DFT results

reactant adduct in the vapor-phase protolysis step RhCl(CO)₂ + HI → RhI(CO)₂ + HCl, singlet by ωB97X-D3(BJ) => distance between the H and Cl atoms that become bonded in the reaction 2.58 Å, bond order (Mayer) of the H–Cl bond formed on going from reactants to products 0.04
the reactant complex of the gas-phase reaction MoOCl4 + SiF(OH)(OSiH3)2 → MoO(OSiF(OSiH3)2)Cl3 + HCl, singlet; second reactant: a molecular model of a silanol beside a fluoride; surface modeled: silica by ωB97X-D3(BJ) => distance between the H and Cl atoms that become bonded in the reaction 2.64 Å, bond order (Mayer) of the H–Cl bond formed on going from reactants to products 0.00
TS of the silylation WCl₅(g) + SiH₂Cl₂(g) → W(SiHCl₂)Cl₄(g) + HCl(g), doublet path by ωB97X-D3(BJ) => bond-forming H···Cl distance 1.53 Å, Mayer bond order (MBO) of the H–Cl bond being formed 0.46
bimolecular gas-phase addition step HCl + RuOF₄ → Ru(OH)ClF₄ by ωB97X-D3(BJ) (remark: spin-contaminated) => H···Cl distance for the cleaved bond in the product 2.61 Å, Mayer bond order between the formerly bonded H and Cl atoms in the product 0.00, distance between the newly bonded Ru and Cl atoms in the product 2.34 Å, BO_Mayer(Ru–Cl) of the new bond in the product 0.74, distance between the newly bonded H and O atoms in the product 0.98 Å, BO_Mayer(H–O) of the new bond in the product 0.93
the transition state of the gas-phase silylation ScCl3 + SiH4 → Sc(SiH3)Cl2 + HCl, singlet path by ωB97X-D3(BJ) => bond-forming H···Cl distance 1.36 Å, Mayer bond order (MBO) of the H–Cl bond being formed 0.74
transition state of the gas-phase reaction HfCpCl3 + cyclo[NHSiH2NHSiH2] → Hf(cyclo[NSiH2NHSiH2])CpCl2 + HCl, singlet path; second reactant: a molecular model of a silazane ring of two Si; surface modeled: silicon nitride by ωB97X-D3(BJ) => bond-forming H···Cl distance 1.50 Å, Mayer bond order (MBO) of the H–Cl bond being formed 0.61
transition state of the gas-phase reaction HfCpCl3 + B(OH)(OSiH3)2 → Hf(OB(OSiH3)2)CpCl2 + HCl, singlet path; second reactant: a molecular model of boron's hydroxyl; surface modeled: silica by ωB97X-D3(BJ) => bond-forming H···Cl distance 1.40 Å, Mayer bond order (MBO) of the H–Cl bond being formed 0.72
transition state of the gas-phase reaction SiCl3(CH2CH2CH3) + SiH3NHSiH3 → SiCl2(N(SiH3)2)(CH2CH2CH3) + HCl, singlet path; second reactant: a molecular model of an imide bridge; surface modeled: silicon nitride by ωB97X-D3(BJ) => bond-forming H···Cl distance 1.84 Å, Mayer bond order (MBO) of the H–Cl bond being formed 0.32
the transition state of the gas-phase reaction HfCp2Cl2 + HOSiH2OSiH2OH → Hf(OSiH2OSiH2OH)Cp2Cl + HCl, singlet path; second reactant: a molecular model of a pair of neighbouring silanols; surface modeled: silica by ωB97X-D3(BJ) => bond-forming H···Cl distance 1.80 Å, Mayer bond order (MBO) of the H–Cl bond being formed 0.30
TS of the silylation RuCl₂(CO)₃(g) + SiH₄(g) → Ru(SiH₃)Cl(CO)₃(g) + HCl(g), singlet path by ωB97X-D3(BJ) => bond-forming H···Cl distance 1.60 Å, Mayer bond order (MBO) of the H–Cl bond being formed 0.41
gas-phase reaction WCl5 + Si(NH2)4 → W(NHSi(NH2)3)Cl4 + HCl, second reactant: a molecular model of an amino group; surface modeled: silicon nitride by ωB97X-D3(BJ) => distance between the newly bonded H and Cl atoms in the second product 1.28 Å, Mayer bond order of the new H-Cl bond in the second product 0.99
the gas-phase reaction HfCp2Cl2 + B(OH)(OSiH3)2 → Hf(OB(OSiH3)2)Cp2Cl + HCl, second reactant: a molecular model of boron's hydroxyl; surface modeled: silica by ωB97X-D3(BJ) => distance between the newly bonded H and Cl atoms in the second product 1.28 Å, Mayer bond order of the new H-Cl bond in the second product 0.99
ScCl₃·CH₃CH(CH₃)OH adduct preceding gas-phase protolysis to Sc(CH₃CH(CH₃)O)Cl₂ and HCl, singlet by ωB97X-D3(BJ) => distance between the H and Cl atoms that become bonded in the reaction 2.97 Å, bond order (Mayer) of the H–Cl bond formed on going from reactants to products 0.00
intermediate complex in the gas-phase conversion of PtCl₂(CO)₂ and SiH₄ into Pt(SiH₃)Cl(CO)₂ and HCl, singlet, whose only reacting bonds are the old Pt-Cl and the new Pt-Si by ωB97X-D3(BJ) => distance between the H and Cl atoms that become bonded in the reaction 2.75 Å, bond order (Mayer) of the H–Cl bond formed on going from reactants to products 0.00
precursor complex in the gas-phase formation of Si(OSiH₃)₃(NHSiCl₂(CH₂CH₂CH₃)) and HCl from SiCl₃(CH₂CH₂CH₃) and Si(NH₂)(OSiH₃)₃, singlet; second reactant: a molecular model of an amino group on oxide; surface modeled: silicon oxynitride by ωB97X-D3(BJ) => distance between the H and Cl atoms that become bonded in the reaction 2.79 Å, bond order (Mayer) of the H–Cl bond formed on going from reactants to products 0.02
reactant complex of the gas-phase protolysis Co(tmeda)Cl2 + CH3OH → Co(tmeda)(CH3O)Cl + HCl, quartet; tmeda: tetramethylethylenediamine by ωB97X-D3(BJ) => distance between the H and Cl atoms that become bonded in the reaction 2.26 Å, bond order (Mayer) of the H–Cl bond formed on going from reactants to products 0.09
intermediate of the gas-phase reaction HCl + Si(NH2)4 → NH3 + SiCl(NH2)3, singlet, whose only reacting bonds are the old Si-N and the new H-N; second reactant: a molecular model of an amino group; surface modeled: silicon nitride by ωB97X-D3(BJ) => H-Cl internuclear distance for the bond broken in going from reactants to products 1.80 Å, MBO of the H–Cl bond that breaks in the reaction 0.40, Si-N internuclear distance for the bond broken in going from reactants to products 1.84 Å, MBO of the Si–N bond that breaks in the reaction 0.83, distance between the H and N atoms that become bonded in the reaction 1.11 Å, bond order (Mayer) of the H–N bond formed on going from reactants to products 0.71
TS of the protolysis NbCl₅(g) + (CH₃)₂NNH₂(g) → Nb(CH₃N(CH₃)NH)Cl₄(g) + HCl(g), singlet path by ωB97X-D3(BJ) => bond-forming H···Cl distance 1.49 Å, Mayer bond order (MBO) of the H–Cl bond being formed 0.60
transition state for the gas-phase protolysis reaction SiCl(CH₃)₃ + N₂H₄ → Si(CH₃)₃(NHNH₂) + HCl, singlet path by ωB97X-D3(BJ) => bond-forming H···Cl distance 2.42 Å, Mayer bond order (MBO) of the H–Cl bond being formed 0.04
reactant adduct in the vapor-phase protolysis step MoCl₅ + N₂H₄ → Mo(NH₂NH)Cl₄ + HCl, doublet by ωB97X-D3(BJ) => distance between the H and Cl atoms that become bonded in the reaction 2.54 Å, bond order (Mayer) of the H–Cl bond formed on going from reactants to products 0.03
TS of HfCl₄(g) + Si(OH)(NH₂)₃(g) → Hf(OSi(NH₂)₃)Cl₃(g) + HCl(g), singlet path; second reactant: a molecular model of a silanol on nitride; surface modeled: silicon nitride by ωB97X-D3(BJ) (remark: another of the model's groups binds in the highest saddle, which may lie too low) => bond-forming H···Cl distance 1.38 Å, Mayer bond order (MBO) of the H–Cl bond being formed 0.73
gas-phase reaction AlCl₃ + HI → AlCl₂I + HCl by ωB97X-D3(BJ) => distance between the newly bonded H and Cl atoms in the second product 1.28 Å, Mayer bond order of the new H-Cl bond in the second product 0.99
the transition state of the gas-phase addition MoO2(acac)2 + HCl → MoO(acac)2(OH)Cl, singlet path; acac: acetylacetonate by ωB97X-D3(BJ) => H···Cl separation in the bond undergoing cleavage 1.88 Å, Mayer bond index of the breaking H···Cl bond 0.24, bond-forming Mo···Cl distance 3.19 Å, Mayer bond order (MBO) of the Mo–Cl bond being formed 0.35, bond-forming H···O distance 1.03 Å, Mayer bond order (MBO) of the H–O bond being formed 0.73
the product complex of the gas-phase protolysis SiCl(CH3)3 + N2H4 → Si(CH3)3(NHNH2) + HCl, singlet by ωB97X-D3(BJ) => distance between the H and Cl atoms that become bonded in the reaction 1.69 Å, bond order (Mayer) of the H–Cl bond formed on going from reactants to products 0.47
TS of the silylation AlCl₃(g) + SiH₄(g) → Al(SiH₃)Cl₂(g) + HCl(g), singlet path by ωB97X-D3(BJ) => bond-forming H···Cl distance 1.46 Å, Mayer bond order (MBO) of the H–Cl bond being formed 0.55
WCl₅·(CH₃)₃CNH₂ adduct preceding gas-phase protolysis to W((CH₃)₃CNH)Cl₄ and HCl, doublet by ωB97X-D3(BJ) => distance between the H and Cl atoms that become bonded in the reaction 2.67 Å, bond order (Mayer) of the H–Cl bond formed on going from reactants to products 0.00
TS for the gas-phase reaction of SiCl(CH₃)₃ with HOSiH₂OSiH₂OH to give Si(CH₃)₃(OSiH₂OSiH₂OH) and HCl, singlet path; second reactant: a molecular model of a pair of neighbouring silanols; surface modeled: silica by ωB97X-D3(BJ) => bond-forming H···Cl distance 2.09 Å, Mayer bond order (MBO) of the H–Cl bond being formed 0.12
transition state for SiCl(CH₃)₃ + Si(NH₂)(OSiH₃)₃ → Si(CH₃)₃(NHSi(OSiH₃)₃) + HCl in the gas phase, singlet path, step 2 of 2; second reactant: a molecular model of an amino group on oxide; surface modeled: silicon oxynitride by ωB97X-D3(BJ) => distance between the H and Cl atoms that become bonded in the reaction 1.51 Å, bond order (Mayer) of the H–Cl bond formed on going from reactants to products 0.63
transition state for the gas-phase protolysis reaction ZrCl₄ + HI → ZrCl₃I + HCl, singlet path by ωB97X-D3(BJ) => bond-forming H···Cl distance 1.59 Å, Mayer bond order (MBO) of the H–Cl bond being formed 0.40
reactant adduct in the vapor-phase protolysis step InCl₃ + HI → InCl₂I + HCl, singlet by ωB97X-D3(BJ) => distance between the H and Cl atoms that become bonded in the reaction 3.15 Å, bond order (Mayer) of the H–Cl bond formed on going from reactants to products 0.00
TS of MoCl₅(g) + B(OH)(OSiH₃)₂(g) → Mo(OB(OSiH₃)₂)Cl₄(g) + HCl(g), doublet path; second reactant: a molecular model of boron's hydroxyl; surface modeled: silica by ωB97X-D3(BJ) => bond-forming H···Cl distance 1.45 Å, Mayer bond order (MBO) of the H–Cl bond being formed 0.65
reactant complex for MoCl₅ + SiH(OSiH₃)₃ → Mo(Si(OSiH₃)₃)Cl₄ + HCl in the gas phase, doublet; second reactant: a molecular model of a hydride; surface modeled: silica by ωB97X-D3(BJ) => distance between the H and Cl atoms that become bonded in the reaction 2.86 Å, bond order (Mayer) of the H–Cl bond formed on going from reactants to products 0.00